## a-InGaZnO4 with 6.9 surface OH sites per nm², band of the Ga-F stretch of F bonded to Ga and W (mixed with the Zn-O stretch of OH bonded to two Zn; one mode per cell) at the reacting site after the step O-H* + WF6 → O-WF5* + HF, slab model with a cell area of 1.2 nm²
GGA-PBEsol results
remark: one small patch, and a learned potential made the glass; the product may have lower forms
mean internuclear distance r of the bonds taking part in the stretch: 1.967 Å

## orthorhombic Si2N2O (disilicon dinitride oxide) (Cmc21), Si2N2O-type (a > b > c), shear in the [110] direction on the (001) plane, remaining stresses relaxed to zero
r²SCAN results
energy increase ΔE relative to the unsheared crystal at 21% shear strain: 124.0 meV/atom
energy increase ΔE relative to the unsheared crystal at 24.5% shear strain: 168.3 meV/atom
energy increase ΔE relative to the unsheared crystal at 26.2% shear strain: 192.7 meV/atom
energy increase ΔE relative to the unsheared crystal at 28% shear strain: 218.5 meV/atom
energy increase ΔE relative to the unsheared crystal at 28.9% shear strain: 234.9 meV/atom
energy increase ΔE relative to the unsheared crystal at 31.5% shear strain: 278.1 meV/atom

## BaF2 in its bulk form (Fm-3m), etch reaction BaF2(s) + 2 CO(g) → BaF2(CO)2(g)
HSE06-D3(BJ)//r2SCAN+rVV10 results
remark: only r2SCAN+rVV10 has a lab check's verdict
overall reaction energy per atom removed: 3.59 eV

## gas-phase dissociative electron attachment e⁻ + CrO2(OH)(OiPr) → CrO2(OH) + OiPr⁻
PBE0-D3(BJ)//ωB97X-D3(BJ) results
remark: not checked against measurements; the double hybrid and the other functionals disagree
minimum energy thermochemically required for the reaction at 0 K: 1.34 eV

## the reaction 4 TiCpCl3(g) + 30 H2(g) → Ti(s) + 3 TiCl4(g) + 20 CH4(g)
ωB97M(2) with measured sublimation enthalpies results
remark: the same calculation in ωB97M-V missed its lab check
Δ_rH(298 K): -16.41 eV

## the reactant complex of the gas-phase protolysis AlH(CH3)2 + PH3 → Al(CH3)2(PH2) + H2, singlet
r2SCAN-D4//ωB97X-D3(BJ) results
remark: not checked against measurements
enthalpy relative to the separated reactants at 298 K: -51.0 kJ/mol

## oxidation of the Si-Si bond in the silicon cluster model SiF3-SiH2OH by H2O2 in aqueous solution, 3 extra explicit H2O, [etchant] = 1 M, multistep oxidation pathway
ωB97M-V/SMD//B3LYP-D4 results
remark: this method missed its lab check
Gibbs free energy of the reactant complex relative to the separated reactants at 25 °C: 19.8 kJ/mol
ΔG‡(TS1) vs. separated reactants (Si–O formation, 25 °C): 30.6 kJ/mol
ΔG(INT1, adduct) at 25 °C relative to separated reactants: 28.5 kJ/mol
Gibbs energy ΔG of the 2nd intermediate (addition complex) relative to the infinitely separated reactants at 25 °C: 23.6 kJ/mol
Gibbs energy of the third transition state relative to the separated reactants (2 Si-O bonds form, Si-Si breaks, O-O breaks and H transfer, 25 °C): 50.9 kJ/mol
ΔG of the product complex vs. separated reactants (25 °C): -563.6 kJ/mol

## indium gallium oxide (amorphous, 1 In per 1 Ga), O atom (bonded to 3 Ga at 1.88 to 1.97 Å), defect-free, melt-quenched sample 8
r²SCAN results
remark: such values missed their lab check; a learned potential made the glass
¹⁷O quadrupolar coupling constant C_Q: 5.30 MHz
electric field gradient asymmetry parameter: 0.56

## MgZn7Se8 (F-43m), Hf on Zn's site, an ordered alloy, on the 4b site with 4 Se neighbours at a mean 2.47 Å
DD-RSH-CAM results
minimum Hf–Se interatomic distance in charge state +2: 2.52 Å
Hf off-site displacement, q = +2: 0.03 Å
minimum Hf–Se interatomic distance in charge state +1: 2.58 Å
Hf off-site displacement, q = +1: 0.01 Å
minimum Hf–Se interatomic distance in charge state 0: 2.60 Å
Hf off-site displacement, q = 0: 0.01 Å

## wurtzite AlN (P63mc), Si on Al's site next to Ti on Al's site, charge -1, spin 3/2, about C1 symmetry, nucleus: Al with 4 N at 1.82 to 1.91 Å, 3.32 Å from the atom with the most spin
PBEsol on HSE06 geometries results
aluminum-27 nuclear quadrupole coupling eQV_zz/h: -5.65 MHz
net spin within the atom's Voronoi cell: 0.017 electrons

## bilayer of GaSe-type Ga2SSe (Se-Ga-Ga-S from the bottom) on SnS2 in AbC BccB stacking, registry given bottom first, anions in caps, strained to a shared lattice constant a
LDA results
remark: not checked against measurements
energy relative to AbC AbbA stacking: 0.82 meV per unit cell
d_int (distance between the layers' facing atomic planes): 2.981 Å
Δφ (electrostatic potential in vacuum, above minus below): -94.9 mV
frequency of the shearing vibration between rigid layers: 17.7 1/cm
layer-breathing mode (LBM) frequency for rigid layers: 31.5 1/cm

## gas-phase dissociative ionization e⁻ + HfBr(NMe2)3 → HfBr(NMe2)2 + NMe2⁺ (rearranged) + 2 e⁻
PBE0-D3(BJ)//ωB97X-D3(BJ) results
remark: not checked against measurements
minimum energy thermochemically required for the reaction at 0 K: 9.96 eV

## one Cs atom on a free-standing 1H-MoSe2 monolayer with an Se tetravacancy, two adjacent sites vacant in both the top and bottom faces
r2SCAN+rVV10 results
remark: this method missed its lab check
adsorption energy at the most stable site, relative to the isolated atom (positive = bound): 3.31 eV
transition-state energy relative to the isolated atom, for passage through the sheet: -0.39 eV
adsorption energy at the most stable site relative to bulk Cs, negative if more stable than the bulk: -2.53 eV
energy at the through-sheet saddle point with respect to bulk cesium: 0.39 eV
energy of the lowest-energy site referenced to the adatom on the pristine sheet: -1.48 eV
energy difference between the penetration transition state and an adatom on the pristine sheet, positive if the transition state is higher: 1.44 eV

## wurtzite GaN (P63mc), In on Ga's site next to interstitial Li, charge +1, atom: N with 1 Li at 1.89 Å, 3 Ga at 1.97 to 1.99 Å and 1 In at 2.12 Å, 1.9 Å from the defect
PBEsol ΔSCF on r2SCAN geometries results
remark: such values missed their lab check
N 1s BE shift vs. pristine crystal: 0.39 eV

## bare Si(100) p(2x2) slab with tilted dimers, one impact of a neutral 25 eV Ar atom, incident at 55° from the normal, on a line that passes 0.80 Å from Si at the top and 1.31 Å from Si 1.4 Å below the top, slab at 0 K
PBEsol on r2SCAN geometries results
remark: not checked against measurements; not converged with the k-mesh; one trajectory, not a mean
total-energy difference, final state (relaxed slab, departed species at rest) minus initial state (undisturbed slab, free projectile): 2.52 eV

## *SiH3OC(CF3)(CHC(CF3)(O)) dissociation to *hfac + *SiH3 on Ir(111), hfac: hexafluoroacetylacetonate
harmonic transition-state theory on r2SCAN+rVV10//rev-vdW-DF2 results
remark: the same calculation in rev-vdW-DF2 missed its lab check on barriers; the path may rise further; it probably has a faster way to split; only an estimate, as no saddle converged; further bonds break past the saddle
log10(k_f/s⁻¹) at 200 °C: 11.7
log10(k_f/s⁻¹) at 300 °C: 11.8
log10(k_f/s⁻¹) at 400 °C: 11.8
lg(k_rev/s⁻¹) at 300 °C, site-normalised, unit coverages: -9.6
log10 of the reaction probability per gas-surface collision at 300 °C: -3.4

## monoclinic hafnium(IV) oxide, point defect Hg_Hf, charge -1, spin 1/2, about C1 symmetry, nucleus: O with 2 Hf at 2.01 to 2.07 Å and 1 Hg at 2.12 Å, 2.69 Å from the atom with the most spin
HSE results
Fermi contact hyperfine coupling a_iso of ¹⁷O: -51.8 MHz
anisotropic ¹⁷O hyperfine coupling constant b (A∥ = a + 2b): -35.3 MHz
oxygen-17 quadrupole coupling constant (QCC): -5.77 MHz
asymmetry parameter η: 0.22
net spin within the atom's Voronoi cell: 0.207 electrons
site-projected net spin of s character (PAW sphere): 0.008 electrons

## β-Ga2O3 (C2/m), Li on Ga's site next to S on O's site, charge 0, on the Ga site with 4 O at 1.84 to 1.87 Å and the O site with 3 Ga at 1.84 to 1.94 Å, atom: O with 1 S at 1.73 Å, 1 Li at 1.88 Å and 1 Ga at 1.91 Å, 1.3 Å from the defect
HSE06 ΔSCF on r2SCAN geometries results
remark: such values missed their lab check
O 1s core-level shift relative to the same site in the perfect crystal: 0.61 eV
O 1s binding energy minus its site-averaged value in the defect-free lattice: 0.74 eV

## gallium zinc oxide (amorphous, 2 Ga per 1 Zn), Ga atom (with a share of the trapped electrons; neighbours O at 1.89, 1.95 and 1.98 Å; nearest metal Ga at 2.64 Å; 1.38 Å from the defect) at an O vacancy (charge 0; the missing O was bonded to 3 Ga; nearest metals Ga at 1.4 Å, Ga at 1.5 Å, Ga at 2.8 Å, Ga at 3.4 Å and Ga at 3.6 Å)
LAK on r2SCAN geometries results
remark: such values missed their lab check; a learned potential made the glass; includes a lasting rearrangement of the glass
nuclear quadrupole coupling constant C_Q of ⁷¹Ga: -23.7 MHz
electric field gradient asymmetry parameter: 0.68

## SiHBr3* → SiBr3* + H* step on ZrSi2(021) with Si termination and axes c < a < b
harmonic transition-state theory on optB88-vdW//rev-vdW-DF2 results
remark: the same calculation in rev-vdW-DF2 missed its lab check on barriers
log10(k_f/s⁻¹) at 200 °C: 11.2
log10(k_f/s⁻¹) at 300 °C: 11.4
log10(k_f/s⁻¹) at 400 °C: 11.6
lg(k_rev/s⁻¹) at 300 °C, site-normalised, unit coverages: 0.3
log10 of the reaction probability per gas-surface collision at 300 °C: -0.6

## rutile tin(IV) oxide, point defect Tc_Sn, charge 0, spin 3/2, about D2h symmetry, nucleus: O with 1 Tc at 2.03 Å and 2 Sn at 2.07 Å, 2.03 Å from the atom with the most spin, mean of 2 alike
HSE results
smallest-magnitude principal value of the ¹⁷O hyperfine tensor: 2.13 MHz
intermediate-magnitude principal value of the ¹⁷O hyperfine tensor: -3.62 MHz
principal component of A(¹⁷O) with the largest absolute value: 4.97 MHz
core-polarization contribution to the ¹⁷O isotropic hyperfine coupling constant: 1.84 MHz

## 2×1-reconstructed Ge(001), otherwise H-terminated, reaction I* + H* → HI(g) (recombinative desorption) at neighbouring atoms of two dimers in one row (Ge-I and Sn-H), 2.56 nm² simulation cell
r2SCAN+rVV10 results
remark: this method missed its lab check on barriers; no saddle was found
activation energy: 2.26 eV

## isolated Ru adatom on one pseudomorphic Ru layer grown on Pt(111)
transition-state theory on RPBE with PBEsol's prefactor results
remark: not checked against measurements; the added element's arrangement is assumed; the prefactor is assumed, and may be tenfold off
per-path rate constant for adatom exchange with a surface atom at 25 °C: 4.7e-06 s⁻¹
per-path rate constant for adatom exchange with a surface atom at 100 °C: 0.018 s⁻¹
per-path rate constant for adatom exchange with a surface atom at 250 °C: 220 s⁻¹
per-path rate constant for adatom exchange with a surface atom at 400 °C: 41000 s⁻¹

## 2 Zn atoms clustered on an α-cristobalite SiO2(101) surface having 4.9 single surface hydroxyls (one OH per Si) per nm², adsorbed without reacting with the surface
GGA-PBEsol results
remark: the same calculation in r2SCAN+rVV10 missed its lab check; the heaped form may be barely stable, or a saddle
ΔE(upright or heaped − flat-lying): 0.10 eV

## CHCCHCO adsorbate on Rh(100)
rev-vdW-DF2 results
remark: this method missed its lab check
ΔE_ads (negative for stable adsorption): -4.52 eV
reaction energy to form it from the gases CH4, H2O and H2: 4.06 eV

## the reaction SiH3Cl* → SiH2Cl* + H* on Ni/Si-terminated NiSi(111) precovered with 1.3 iPr-amd per nm², 1.54 nm² cell, iPr-amd: N,N'-diisopropylacetamidinate
rev-vdW-DF2 results
remark: not checked against measurements; an adsorbed state may be short-lived
surface reaction energy ΔE, each adsorbate in its own cell: -1.02 eV

## HfZrO4 (hafnium zirconate) (Pc), V_O–H_i pair, 2Hf+1Zr-coordinated O site (mean 2.11 Å), net spin polarization 0 μB in the +3 charge state and 1 μB in the +2 charge state
HSE results
remark: one charge is never the lowest (negative U); the pair isn't bound at some charges
(3+/2+) CTL above the VBM: 3.73 eV
(3+/2+) CTL below the CBM: 1.89 eV

## Si0.5Ge0.5(100) with Si–Ge dimers carrying OH on Si and H on Ge, on alternate sides of the row, etch step (*GeH)(*Si)2Si(OH) + HF(g) → (*GeH)(*Si)SiF(OH) + *SiH (HF breaking the Si-Si back bond), initial Si coordination: O at 1.66, Si at 2.35, Si at 2.37, Ge at 2.47 Å, lateral cell area 1.22 nm²
rev-vdW-DF2//r2SCAN+rVV10 results
remark: not checked against measurements; one random arrangement of the alloy
E_ads before reaction (negative = bound): -0.63 eV
reaction energy relative to the separated reactants: -0.91 eV

## polar orthorhombic (Pca21) HfO2 with La on 6.25% of the cation sites and compensating vacancies on 1.56% of the O sites, ε_xx = ε_yy = -3% referred to the polar phase's (001) plane, this phase's own lowest-energy orientation, one SQS realization, Hf30La2O63
r2SCAN+rVV10 results
La effective coordination number: 6.4
average bond distance of La to its bonded neighbors: 2.379 Å
Hf effective coordination number: 6.6
average bond distance of Hf to its bonded neighbors: 2.121 Å
O effective coordination number: 3.3
average bond distance of O to its bonded neighbors: 2.125 Å

## rhombohedral lanthanum aluminium oxide, V_Al–H_i pair, charge -2, atom: O with 1 H at 0.98 Å, 1 Al at 1.93 Å and 4 La at 2.48 to 2.88 Å, 1.0 Å from the defect
r2SCAN ΔSCF results
remark: such values missed their lab check
O 1s BE shift vs. pristine crystal: 1.40 eV
initial-state term of ΔE_B(O 1s) (defective minus perfect crystal): 0.88 eV
ΔE_B(O 1s) due to final-state effects (vs. the pristine host): 0.52 eV

## bond scission in Mo(CH2CHCH2)4* to give Mo(CH2CHCH2)3* and CH2CHCH2* on Mo(110) with a pre-existing NH adlayer of density 9.1 nm⁻², periodic surface cell of 1.75 square nanometres
optB88-vdW//rev-vdW-DF2 results
remark: the same calculation in rev-vdW-DF2 missed its lab check on clean surfaces' barriers; the layer rearranges into a higher form than its reference, and a lower one may exist; the layer has a lower arrangement that the search missed
forward activation barrier from the adsorbed reactant: 0.69 eV

## N vacancy plus H close to the interface between Al2O3 and the (0001) face of GaN, N-face GaN(000-1)/Al2O3, interface no. 2, 0.9 Å on the GaN side
HSE results
remark: one site in one model; a metastable level; the passivant doesn't stay bonded at the defect; an unsure charge correction; this method missed its lab check
(+4/+3) charge transition level above the VBM of GaN: 0.84 eV
(+3/+2) charge transition level above the VBM of GaN: 0.68 eV
(+2/+1) charge transition level above the VBM of GaN: 3.00 eV